Relaxed structures from a DFT study of the reaction (CH3)2NNH2* → N(CH3)2* + NH2* on Ru(0001) precovered with 9.8 NH per nm²

They can include metastable forms and reference structures, such as a clean host or a free molecule. Learned potentials proposed many of the starting structures, and made any amorphous part.

A slab (H10N10Ru64), relaxed in rev-vdW-DF2 with the first 32 atoms held:
84
Lattice="10.8425 0 0 -5.4212 9.3898 0 0 0 25" pbc="T T F"
Ru 0 1.565 6
Ru 2.711 1.565 6
Ru 5.421 1.565 6
Ru 8.132 1.565 6
Ru -1.355 3.912 6
Ru 1.355 3.912 6
Ru 4.066 3.912 6
Ru 6.777 3.912 6
Ru -2.711 6.26 6
Ru 0 6.26 6
Ru 2.711 6.26 6
Ru 5.421 6.26 6
Ru -4.066 8.607 6
Ru -1.355 8.607 6
Ru 1.355 8.607 6
Ru 4.066 8.607 6
Ru 1.355 0.783 8.138
Ru 4.066 0.783 8.138
Ru 6.777 0.783 8.138
Ru 9.487 0.783 8.138
Ru 0 3.13 8.138
Ru 2.711 3.13 8.138
Ru 5.421 3.13 8.138
Ru 8.132 3.13 8.138
Ru -1.355 5.477 8.138
Ru 1.355 5.477 8.138
Ru 4.066 5.477 8.138
Ru 6.777 5.477 8.138
Ru -2.711 7.825 8.138
Ru 0 7.825 8.138
Ru 2.711 7.825 8.138
Ru 5.421 7.825 8.138
Ru -0.001 1.606 10.232
Ru -1.323 3.919 10.248
Ru 6.768 3.913 10.242
Ru 2.704 6.231 10.241
Ru 5.422 6.242 10.241
Ru -4.062 8.615 10.245
Ru 2.71 1.556 10.276
Ru 5.421 1.569 10.261
Ru 8.124 1.562 10.276
Ru 1.312 3.928 10.269
Ru 4.066 3.907 10.254
Ru -2.704 6.234 10.257
Ru 0.006 6.24 10.253
Ru -1.35 8.617 10.258
Ru 1.344 8.615 10.277
Ru 4.054 8.613 10.263
Ru 6.72 5.524 12.309
Ru -2.777 7.834 12.346
Ru 5.454 7.758 12.287
Ru 1.375 0.696 12.444
Ru 9.465 0.713 12.436
Ru 2.771 3.109 12.422
Ru 8.05 3.147 12.411
Ru -1.398 5.507 12.435
Ru 4.145 5.489 12.376
Ru -0.029 7.876 12.438
Ru 2.766 7.868 12.445
Ru -0.014 3.096 12.54
Ru 5.411 3.14 12.527
Ru 1.382 5.502 12.54
Ru 4.011 0.756 12.679
Ru 6.815 0.769 12.687
N -0.003 1.426 13.666
N -1.483 3.937 13.658
N 1.436 3.862 13.678
N -0.072 6.345 13.673
N 2.873 6.294 13.665
N 4.014 2.46 13.798
N 6.817 2.483 13.792
N -2.848 9.228 13.796
N -0.008 9.277 13.826
N 2.845 9.314 13.808
H -0.006 1.39 14.694
H 1.483 3.845 14.706
H -1.518 3.936 14.687
H 2.885 6.319 14.692
H -0.084 6.366 14.702
H 3.995 2.525 14.824
H 6.845 2.561 14.817
H -2.909 9.234 14.822
H 2.919 9.276 14.833
H -0.024 9.197 14.852
